Calculated properties

free-standing Hf0.5Zr0.5O2 slab (parent phase: tetragonal P42/nmc, orientation: (101), cation layers: 6), indexed on a 3.6 × 3.6 × 5.2 Å cell, Hf and Zr in alternate planes, bare, doped with 1 Ta for Hf and 1 N for O per 45 Å² cell, dopants in the middle layers; PBEsol on r²SCAN+rVV10 geometries (remark: not checked against measurements; the doped film is only metastable); E_sol relative to monoclinic TaON (taken up) and monoclinic HfO2 (given off) 0.588 eV per Ta; absolute change on doping in the vacuum-level difference between the two faces 0.00 eV